- CoPtNi (P3m1): EAM (force field) (remark: without LO-TO splitting) highest zone-center phonon frequency 278 cm-1
- TiVO4 (P-421m): MACE-MPA-0 (machine-learned potential) (remark: without LO-TO splitting) highest zone-center phonon frequency 718 cm-1
- KLaC2O6 (Cm): MACE-MPA-0+D3(BJ) (machine-learned potential) (remark: without LO-TO splitting) highest zone-center phonon frequency 1603 cm-1
- Cu4Al3 (R-3m): MACE-MPA-0 (machine-learned potential) (remark: without LO-TO splitting) highest zone-center phonon frequency 289 cm-1
- Ag2Ti2SiGe (Pmn21): PET-OMat-S (machine-learned potential) (remark: without LO-TO splitting) highest zone-center phonon frequency 337 cm-1
- TiWSi4 (F222): MACE-MPA-0 (machine-learned potential) (remark: without LO-TO splitting) highest zone-center phonon frequency 391 cm-1
- ErRuNiSi2 (I-4m2): MACE-MPA-0 (machine-learned potential) (remark: without LO-TO splitting) highest zone-center phonon frequency 386 cm-1
- WMoB4 (R3m): PET-MAD-S 1.6 (machine-learned potential) (remark: without LO-TO splitting) highest zone-center phonon frequency 877 cm-1